With r2SCAN+rVV10, we obtain for fluorinated m-HfO₂(1̄11) (18.3 F/nm²) with adsorbed BH₃ (adsorbed as the whole molecule, 0.76 per square nanometre) (remark: the surface is metastable, as it has a lower form) an E_def(surface) of 0.58 eV, a molecular deformation energy on adsorption of 0.67 eV, a ΔE_int of the deformed adsorbate and slab of -2.07 eV, a nonlocal correlation contribution to the adsorption energy (dispersion) of -0.19 eV, a ZPE change on adsorption of 0.16 eV and a highest harmonic wavenumber of the adsorbate of 2675 cm⁻¹.
Calculations on EtI adsorbed on dried amorphous SiO2, with strained, exposed Si and 1.4 free OH per nm² (coverage 0.69 per nm², intact) with r2SCAN+rVV10 (remark: one small patch, and a learned potential made the glass; the surface is metastable, as it has a lower form) yield an E_def(surface) of 0.04 eV, a molecular deformation energy on adsorption of 0.00 eV, a ΔE_int of the deformed adsorbate and slab of -0.68 eV and a nonlocal correlation contribution to the adsorption energy (dispersion) of -0.33 eV.